{"compound": "C30H20Co2N6O8", "space_group": "P-1", "method": "r2SCAN+rVV10", "theoretical band-gap energy [eV]": 1.6}
{"compound": "Sr(VO)2(AsO4)2", "space_group": "P2_12_12_1", "method": "r2SCAN+U", "effective mass of holes in the a direction [m_0]": 31}
{"compound": "KBeGaCl4", "space_group": "P2_1/m", "method": "r2SCAN+rVV10 shifted to the HSE06 gap", "refractive index nearly perpendicular to (100) at a wavelength of 589 nm": 1.82, "n (E ∥ b, λ = 589 nm)": 1.84, "refractive index at 589 nm at 4° to the c axis": 1.85}
{"compound": "ScRuZn", "space_group": "Imma", "method": "DFT (r2SCAN)", "formation enthalpy [eV atom⁻¹]": -0.4}
{"compound": "CaHoCuSe3", "space_group": "Cmcm", "method": "r2SCAN shifted to the HSE06 gap", "remark": "4f levels left out", "theoretical absorption onset energy minus bandgap [eV]": 0.71, "absorption threshold for vertical transitions at α = 10 μm⁻¹ [eV]": 3.51, "α at 589 nm (direct transitions only) [per μm]": 0.00, "ideal solar cell efficiency η (thickness L = 0.5 μm, direct absorption) [%]": 10.6}
{"compound": "YCoS3", "space_group": "Pnma", "method": "DFT (r2SCAN)", "stiffness coefficient c11 [GPa]": 106, "stiffness coefficient c12 [GPa]": 61.5, "stiffness coefficient c13 [GPa]": 94.4, "stiffness coefficient c22 [GPa]": 236, "stiffness coefficient c23 [GPa]": 58.3, "stiffness coefficient c33 [GPa]": 178}
{"compound": "Pd4GeSi3", "space_group": "Pm", "method": "DFT (r2SCAN)", "color coordinate L*": 76, "a* value": 0.00, "b* value": -2, "C*": 2}
{"compound": "AuGeBi", "space_group": "C2", "method": "r2SCAN+rVV10", "density of states at the Fermi energy including spin-orbit interaction [per eV per atom]": 0.14}